r2SCAN run on Cr4Mn2Zn3C3 (space group C2/c, #15) finished: states at the Fermi level per eV per atom of its element (Cr 3d) = 0.87, states at the Fermi level per eV per atom of its element (Mn 3d) = 0.33, states at the Fermi level per eV per atom of its element (Zn 3d) = 0.012, states at the Fermi level per eV per atom of its element (C 2p) = 0.13
r2SCAN run on Ag5Se (space group Cmmm, #65) finished: states at the Fermi level per eV per atom of its element (Ag 4d) = 0.028, states at the Fermi level per eV per atom of its element (Se 4p) = 0.25
r2SCAN run on ordered Ga0.125Al0.875 (space group Fm-3m, #225) finished: states at the Fermi level per eV per atom of its element (Ga 4s) = 0.11, states at the Fermi level per eV per atom of its element (Ga 4p) = 0.23, states at the Fermi level per eV per atom of its element (Al 3p) = 0.27
r2SCAN+rVV10 run on CuPdS6 (space group P-1) finished: states at the Fermi level per eV per atom of its element (Cu 3d) = 0.31, states at the Fermi level per eV per atom of its element (Pd 4d) = 0.17, states at the Fermi level per eV per atom of its element (S 3p) = 0.22
r2SCAN run on YCoSn (space group P-62m) finished: states at the Fermi level per eV per atom of its element (Y 4d) = 0.43, states at the Fermi level per eV per atom of its element (Co 3d) = 0.49, states at the Fermi level per eV per atom of its element (Sn 5s) = 0.010, states at the Fermi level per eV per atom of its element (Sn 5p) = 0.30
r2SCAN+U+rVV10 run on NaMn3I8 (space group R-3m, #166) finished: states at the Fermi level per eV per atom of its element (Mn 3d) = 0.30, states at the Fermi level per eV per atom of its element (I 5p) = 0.93
r2SCAN run on ScPd2Zn (space group I4/mmm, #139) finished: states at the Fermi level per eV per atom of its element (Sc 3d) = 0.71, states at the Fermi level per eV per atom of its element (Pd 4d) = 0.095, states at the Fermi level per eV per atom of its element (Zn 3d) = 0.007
r2SCAN run on La3Nb8O24 (space group C2/m, #12) finished: states at the Fermi level per eV per atom of its element (La 5d) = 0.012, states at the Fermi level per eV per atom of its element (La 4f) = 0.014, states at the Fermi level per eV per atom of its element (Nb 4d) = 0.30, states at the Fermi level per eV per atom of its element (O 2p) = 0.011